Calculated properties

Sn2Se3 (tin sesquiselenide) in P-3m1, No. 164, 2D form, 1 layer by rev-vdW-DF2 -> density of states within about 0.2 eV of the Fermi level 0.388 states/eV per atom
ordered In0.5Al0.5As0.5Sb0.5(100) surface in Pmmn, No. 59, 17.5 Å film by LDA -> computed band gap 0.0 eV
Y4Cu2ZnGa in R-3m, No. 166, lead on the gallium site, 1 in 4 by HSE06 -> substitution energy 0.0 eV
ordered Ga0.25Al0.75P0.5Sb0.5 in Cm, No. 8, germanium on the antimony site (site 2 of 2), 1 in 12 by PET-MAD-S 1.6 (machine-learned potential) -> substitution energy 0.7 eV
Pb2AsI in R3m, No. 160, neutral arsenic-on-lead antisite (3-fold site), 28-atom cell by PBEsol -> density of states within about 0.4 eV of the Fermi level 0.222 states/eV per atom
Hf4AlC2Te in P-6m2, neutral Al-on-Hf antisite (site 1 of 2), 32-atom cell by BLYP -> density of states within about 0.4 eV of the Fermi level 0.309 states/eV per atom
HfGe2, (100) film, about 8 Å thick, with Pb for the outermost Ge by LDA -> density of states within about 0.2 eV of the Fermi level 0.591 states/eV per atom
GaAlNAs in Cm, No. 8, boron on the gallium site (next to 3 N), 1 in 9 by PBEsol -> mean distance from the doped site to its 3 nearest neighbours 1.507 Å, change in volume per atom 2.701 %